compound & space group & system & functional & remark & result \\
\hline
Cu2CoCl4 & I-42m & - & hybrid DFT (HSE06) & - & largest local magnetic moment (spin contribution) 2.637 μ_B \\
Pb$_2$ZnOsO$_6$ & I4/m, No. 87 & - & DFT (r2SCAN) & - & net magnetization 0.20 μB per atom \\
Sc$_6$N & P-31m, No. 162 & - & MACE-MPA-0 (machine-learned potential) & - & G$_H$ 31.57 GPa; VRH Young's modulus 80.27 GPa; C$_{11}$ 114.4 GPa; C$_{12}$ 39.05 GPa; C$_{13}$ 24.60 GPa; C$_{33}$ 121.6 GPa \\
Nb$_2$VW & P4/mmm, No. 123 & - & hybrid DFT (HSE06) & - & C$_{44}$ -10.20 GPa \\
CsNiRhCl$_6$ & P-31m, No. 162 & [11-20], [1-100] shear strain component = +3% & PBEsol+DMFT & - & largest local d moment surviving at long times in the paramagnet 1.821 μ_B; largest instantaneous d-shell magnetic moment 1.866 μ_B \\
NaBCl$_4$ & Cmcm, No. 63 & - & HSE06@PBE & - & calculated lowest direct bandgap 7.282 eV \\
InAl2P3 & C2/m & - & TM & doubtful & harmonic mean of the directional hole effective masses 0.367 m0 \\
Mo3NbSe8 & P-6m2 & - & AM05+SOC & - & average DOS within approximately ±0.4 eV of the Fermi level 0.241 states/eV per atom \\
BaLaO & P4/nmm & - & hybrid DFT (HSE06) & - & average DOS within approximately ±0.2 eV of the Fermi level 0.795 states/eV per atom \\
Ti$_2$Au$_4$Cd$_3$ & P-3m1, No. 164 & - & PBEsol+DMFT & - & largest local d moment surviving at long times in the paramagnet 0.425 μ_B; largest instantaneous d-shell magnetic moment 1.763 μ_B; quasi-particle mass in units of the bare band mass 1.325 \\
FeHf2Ga2 & P4/mbm & - & PET-OMat-S (machine-learned potential) & without LO-TO splitting & highest phonon wavenumber at q = 0 (without LO–TO splitting) 272 cm^-1 \\
Si$_2$H$_2$Cl$_4$ & P2$_1$/c, No. 14 & +1.5% strain along [001], no Poisson relaxation & rVV10 & doubtful & CBM effective mass 1.77 m0 \\